Within HSE06, Mo on Zn's site in wurtzite ZnO (space group P63mc) (charge +2, spin 1, about C3v symmetry, nucleus: Zn with 4 O at 1.96 to 2.03 Å, 3.45 Å from the atom with the most spin, mean of 3 alike) (remark: the isotropic part lacks core polarization) is found to have an isotropic hyperfine coupling constant of ⁶⁷Zn of 4.41 MHz and a ⁶⁷Zn dipolar hyperfine coupling T (A∥ = a_iso + 2T) of 0.26 MHz.